Calculated properties

According to PBEsol, a Ti substitutional on Y (TiY) in rhombohedral Y<sub>2</sub>C<sub>3</sub>N<sub>6</sub> (space group R-3c) (sublattice concentration 1/8) has an energy of substitution of 2.75 eV. According to LDA, a Ge substitutional on Al (GeAl) (site 3 of 3) in trigonal CuAl<sub>5</sub> (space group P-3m1) (sublattice concentration 1/20) (remark: doubtful: it includes the strain energy of another functional's geometry) has an energy of substitution of 0.38 eV. According to BEEF-vdW, a Ta substitutional on Ti (TaTi) in delta′-Ti<sub>2</sub>N (sublattice concentration 1/20) (remark: doubtful: it includes the strain energy of another functional's geometry) has an energy of substitution of 0.73 eV. According to r2SCAN, a Hg substitutional on Zn (HgZn) in orthorhombic ordered Cd<sub>0.5</sub>Zn<sub>0.5</sub>S<sub>0.75</sub>Se<sub>0.25</sub> (space group Amm2) (sublattice concentration 1/8) has an energy of substitution of 1.43 eV. At the PBEsol level, a B substitutional on Pt (BPt) in 1T-PtTe<sub>2</sub> (sublattice concentration 1/18) shows an energy of substitution of 3.11 eV. At the r2SCAN level, an As substitutional on Ge (AsGe) in orthorhombic TaNbGe (space group Pnma) (sublattice concentration 1/8) shows an energy of substitution of -0.20 eV. According to PET-OMat-S (machine-learned potential), Hg substituting for B in Ga3BAs4 (space group P1) (1 in 4) has an energy of substitution of -0.46 eV. According to PBEsol, a Mo substitutional on Ru (MoRu) in L21 NbRu<sub>2</sub>Al (sublattice concentration 1/16) has an energy of substitution of 1.66 eV. According to TM, a Pb substitutional on Al (PbAl) in tetragonal LaYAgAl (space group P4mm) (sublattice concentration 1/8) (remark: doubtful: it includes the strain energy of another functional's geometry) has an energy of substitution of -0.32 eV. At the SevenNet-l3i5 (machine-learned potential) level, a Zn substitutional on Cu (ZnCu) (site 1 of 4) in triclinic Pt<sub>5</sub>Cu<sub>4</sub> (space group P1) (sublattice concentration 1/16) shows an energy of substitution of -0.71 eV. According to PBEsol, a Co substitutional on Rh (CoRh) (5-fold site) in hexagonal HfRh<sub>6</sub>Si<sub>4</sub> (space group P-6m2) (sublattice concentration 1/18) has an energy of substitution of 0.62 eV. At the r²SCAN+SOC level, Cu substituting for Au in Ca2Pd3AuSi4 (space group P-4m2) (1 in 4) shows an energy of substitution of 0.28 eV. At the r2SCAN level, a Zr substitutional on Al (ZrAl) (site 2 of 3) in orthorhombic FeAl<sub>6</sub> (space group Cmcm) (sublattice concentration 1/24) shows an energy of substitution of -0.32 eV. At the TM level, a Pt substitutional on Pd (PtPd) in tetragonal Hf<sub>4</sub>IrPd (space group P4/mcc) (sublattice concentration 1/4) (remark: doubtful: it includes the strain energy of another functional's geometry) shows an energy of substitution of -0.90 eV. According to r²SCAN+D3(BJ)-ATM, As substituting for Cu (site 2 of 2) in BaCu3O4 (space group Cmmm) (1 in 12) (remark: doubtful: it includes the strain energy of another functional's geometry) has an energy of substitution of -0.30 eV. According to BEEF-vdW, a Te substitutional on Sb (TeSb) (next to 4 Ga) in trigonal Ga<sub>5</sub>AlAs<sub>4</sub>Sb<sub>2</sub> (space group P3m1) (sublattice concentration 1/8) (remark: doubtful: it includes the strain energy of another functional's geometry) has an energy of substitution of -0.11 eV.